DFT results

LC-ωPBE + transition-state theory with a kT/h prefactor gives a Sb_2O≡Ga• centre near the interface of Al2O3 on Ga-terminated GaSb(001) (0.2 Å into the GaSb from interface 1, the upper cation-terminated (001) face of GaSb against Al2O3, total charge 0, reaction: Ga• + H2O → Ga-OH + H) (remark: one path at one site in one model; the released atom ends up bonded, not free; more than one step, with one saddle converged; the reactants have a lower arrangement; not checked against measurements) a log10 of the ZPE-corrected forward rate constant in s⁻¹ at 125 °C of 9.7 and a log10 of the ZPE-corrected forward rate constant in s⁻¹ at 400 °C of 11.3.

RPBE + transition-state theory with a kT/h prefactor predicts that a near-interface Si dangling bond with three Si back-bonds at HfO2/Si(001) (0.7 Å into the Si from interface 2, the lower (001) face of Si against HfO2, total charge 0, reaction: Si-H + H′2 → Si-H′ + HH′) (remark: one path at one site in one model; the same calculation in HSE06 missed its lab check) has a log10 of the ZPE-corrected forward rate constant in s⁻¹ at 125 °C of -9.3, a log10 of the ZPE-corrected forward rate constant in s⁻¹ at 400 °C of 0.0, a log10(k_reverse [s⁻¹]) at 125 °C, incl. ZPE of -2.9 and a log10(k_reverse [s⁻¹]) at 400 °C, incl. ZPE of 3.8.

HSE06 + transition-state theory with a kT/h prefactor predicts that oxygen vacancy (V_O) in the vicinity of the SiO2/Ge(001) interface (0.5 Å into the amorphous SiO2 from interface 1, total charge 0, reaction: Si-Ge + H2O → Si-OH + H-Ge) (remark: one path at one site in one model; may include a change elsewhere in the stack; more than one step, with one saddle converged; not checked against measurements) has a log10 of the ZPE-corrected forward rate constant in s⁻¹ at 125 °C of -0.1, a log10 of the ZPE-corrected forward rate constant in s⁻¹ at 400 °C of 5.5, a log10(k_reverse [s⁻¹]) at 125 °C, incl. ZPE of -4.9 and a log10(k_reverse [s⁻¹]) at 400 °C, incl. ZPE of 2.6.

RPBE + transition-state theory with a kT/h prefactor gives a non-defective Si-O bond near the interface of a nitrided SiO2 layer on Si(001) (0.9 Å into the amorphous SiO2 from interface 1, total charge 0, reaction: among the atoms of Si-O + H2O, a step that breaks O-H and forms Si-O and O-H) (remark: one path at one site in one model; a more direct path may be much lower; a higher saddle may be missing; the reactants have a lower arrangement; not checked against measurements) a log10 of the ZPE-corrected forward rate constant in s⁻¹ at 125 °C of -13.2 and a log10 of the ZPE-corrected forward rate constant in s⁻¹ at 400 °C of -2.3.

r2SCAN + transition-state theory with a kT/h prefactor predicts that a Si dangling bond (backed by three O) near the interface of SiO2 on Si0.75Ge0.25(110) strained to Si (4.3 Å into the amorphous SiO2 from interface 2, total charge 0, reaction: Si-H + HCl → Si-Cl + H2) (remark: one path at one site in one model; the reactants have a lower arrangement; not checked against measurements) has a log10 of the ZPE-corrected forward rate constant in s⁻¹ at 125 °C of 1.4 and a log10 of the ZPE-corrected forward rate constant in s⁻¹ at 400 °C of 6.3.

r2SCAN + transition-state theory with a kT/h prefactor gives a Ga dangling bond (backed by three N) near the interface of SiO2 on the polar faces of GaN (0.7 Å into the GaN from interface 1, the Ga face, (0001), of GaN against SiO2, total charge 0, reaction: Ga-Cl + H2O → Ga-OH + HCl) (remark: one path at one site in one model; not checked against measurements) a log10 of the ZPE-corrected forward rate constant in s⁻¹ at 125 °C of -11.3, a log10 of the ZPE-corrected forward rate constant in s⁻¹ at 400 °C of -1.2, a log10(k_reverse [s⁻¹]) at 125 °C, incl. ZPE of 8.1 and a log10(k_reverse [s⁻¹]) at 400 °C, incl. ZPE of 10.3.

r2SCAN+rVV10 + transition-state theory with a kT/h prefactor gives a Ge dangling bond (backed by two Ge and one Si) near the interface of SiO2 on relaxed Si0.25Ge0.75(001) (0.5 Å into the Si0.25Ge0.75 from interface 2, total charge 0, reaction: Ge-H + H′2 → Ge-H′ + HH′) (remark: one path at one site in one model; the same calculation in HSE06 missed its lab check) a log10 of the ZPE-corrected forward rate constant in s⁻¹ at 125 °C of -23.4, a log10 of the ZPE-corrected forward rate constant in s⁻¹ at 400 °C of -8.4, a log10(k_reverse [s⁻¹]) at 125 °C, incl. ZPE of -14.0 and a log10(k_reverse [s⁻¹]) at 400 °C, incl. ZPE of -2.8.

RPBE + transition-state theory with a kT/h prefactor gives near-interface Si dangling bond (back bonds: 2 Si, 1 O) in Al2O3 on Si(001) (0.6 Å into the Si from interface 2, the lower (001) face of Si against Al2O3, total charge 0, reaction: Si-H → H in one of that atom's back bonds) (remark: one path at one site in one model; the same calculation in HSE06 missed its lab check) a log10 of the ZPE-corrected forward rate constant in s⁻¹ at 125 °C of -10.7 and a log10 of the ZPE-corrected forward rate constant in s⁻¹ at 400 °C of -0.8.

HSE06 + transition-state theory with a kT/h prefactor gives a C dangling bond back-bonded to three Si atoms near the interface of SiO2 on the polar faces of 4H-SiC (model 3) (0.8 Å into the 4H-SiC from interface 2, the C face, (000-1), of 4H-SiC against SiO2, total charge +1, reaction: C-H + H on an anion → bare C + H2) (remark: one path at one site in one model; an end point may not be fully relaxed; this method missed its lab check) a log10 of the ZPE-corrected forward rate constant in s⁻¹ at 125 °C of -15.6 and a log10 of the ZPE-corrected forward rate constant in s⁻¹ at 400 °C of -3.7.

r2SCAN + transition-state theory with a kT/h prefactor predicts that an N dangling bond (backed by three Ga) near the interface of Al2O3 on Al0.25Ga0.75N(0001) (1.0 Å into the Al0.25Ga0.75N from interface 2, the N face, (000-1), of Al0.25Ga0.75N against Al2O3, total charge 0, reaction: N-H → bare N + H on a nearby anion) (remark: one path at one site in one model; not checked against measurements) has a log10 of the ZPE-corrected forward rate constant in s⁻¹ at 125 °C of -7.3 and a log10 of the ZPE-corrected forward rate constant in s⁻¹ at 400 °C of 1.2.

RPBE + transition-state theory with a kT/h prefactor gives oxygen vacancy (V_O) close to the interface between amorphous Al2O3 and amorphous SiO2 (2.6 Å into the amorphous Al2O3 from interface 1, total charge 0, reaction: the O vacancy + H2 → 2 H on its cations) (remark: one path at one site in one model; not checked against measurements) a log10 of the ZPE-corrected forward rate constant in s⁻¹ at 125 °C of 10.2, a log10 of the ZPE-corrected forward rate constant in s⁻¹ at 400 °C of 11.5, a log10(k_reverse [s⁻¹]) at 125 °C, incl. ZPE of -12.5 and a log10(k_reverse [s⁻¹]) at 400 °C, incl. ZPE of -1.9.

HSE06 + transition-state theory with a kT/h prefactor gives a Ga dangling bond with two As and one O back-bond near the Al2O3/cation-terminated In0.5Ga0.5As(001) interface (0.5 Å into the In0.5Ga0.5As from interface 1, the upper cation-terminated (001) face of In0.5Ga0.5As against Al2O3, total charge 0, reaction: Ga-H + H2O → Ga-OH + H2) (remark: one path at one site in one model; not checked against measurements) a log10 of the ZPE-corrected forward rate constant in s⁻¹ at 125 °C of -0.9 and a log10 of the ZPE-corrected forward rate constant in s⁻¹ at 400 °C of 5.0.

HISS + transition-state theory with a kT/h prefactor gives a normal Si-O bond at the orthorhombic Hf0.5Zr0.5O2(100)/amorphous SiO2 interface (0.1 Å into the amorphous SiO2 from interface 2, total charge 0, reaction: among the atoms of Si-O + H2, a step that breaks Si-O and H-H and forms Zr-O, Si-H and O-H) (remark: one path at one site in one model; a more direct path may be much lower; not checked against measurements) a log10 of the ZPE-corrected forward rate constant in s⁻¹ at 125 °C of -23.8, a log10 of the ZPE-corrected forward rate constant in s⁻¹ at 400 °C of -8.6, a log10(k_reverse [s⁻¹]) at 125 °C, incl. ZPE of 2.3 and a log10(k_reverse [s⁻¹]) at 400 °C, incl. ZPE of 6.9.